First-principles data

SnS, doped with 10^19.65 cm⁻³ Na, grown at 550 °C with anion share 1 and 10^−2 bar of hydrogen, annealed at 250 °C was studied in VASP (PBEsol with hybrid band edges) (remark: hydrogen from H2 or its compound with the anion, whichever gives it the lower chemical potential), where its log10 of the hole concentration in cm⁻³ equals 19.72, its log10(compensating charge concentration [cm^-3]) equals 13.95 and its supersaturation Δμ equals -0.257 eV.

WS2 with Ta impurities at 10^17 cm⁻³, grown at 900 °C under conditions corresponding to 0 on a scale from anion-poor (0) to anion-rich (1) was studied in VASP (PBEsol), where its log10 of the hole concentration in cm⁻³ equals 16.80 and its supersaturation Δμ equals -1.57 eV.

ZnSe with Li impurities at 10^15.9 cm⁻³, grown at 700 °C under conditions corresponding to 1 on a scale from anion-poor (0) to anion-rich (1) was studied in HSE (33% exact exchange) defect energies with mass action, where its log10 of the hole concentration in cm⁻³ equals 15.89, its log10(compensating charge concentration [cm^-3]) equals 12.91 and its supersaturation Δμ equals -0.933 eV.

GaP with Mg impurities at 10^17.05 cm⁻³, grown at 750 °C under conditions corresponding to 0.7 on a scale from anion-poor (0) to anion-rich (1) was studied in VASP (PBEsol with hybrid band edges), where its log10 of the hole concentration in cm⁻³ equals 17.02, its acceptor energy level equals 0.0392 eV, its log10(compensating charge concentration [cm^-3]) equals 14.74 and its supersaturation Δμ equals -0.181 eV.